Simulation summary

trigonal AgS2Y [P3m1] by PBEsol -> mean frequency-normalised phonon broadening at 300 K from Boltzmann transport with the PBEsol functional 6.9 %, PBEsol lattice thermal conductivity along the least conductive direction at 300 K 0.80 W m⁻¹ K⁻¹, ratio of highest to lowest directional phonon thermal conductivity at 300 K calculated with PBEsol 1.7, phonon thermal conductivity κph in the best heat-conducting direction at 300 K (Boltzmann transport, PBEsol functional) 1.40 W m⁻¹ K⁻¹, mean free path at which the normalised cumulative κph reaches 0.5 at 300 K in PBEsol BTE calculations 12.9 nm, PBEsol-BTE mean phonon thermal conductivity at 300 K neglecting phonon-isotope scattering 1.20 W m⁻¹ K⁻¹